Computed values

ordered Sn₀.₇₅Ge₀.₂₅Te (space group Pm3̄m) by PET-MAD-S 1.6 (machine-learned potential) (remark: doubtful: the cell and its end members may not have kept one structure) → ΔE_mix vs. Fm3̄m SnTe and Fm3̄m GeTe 23.31 meV per atom
ordered Sn₀.₅Ge₀.₅Te (space group P4/mmm) by DFT (r2SCAN) → ΔE_mix vs. Fm3̄m SnTe and Fm3̄m GeTe 34.48 meV per atom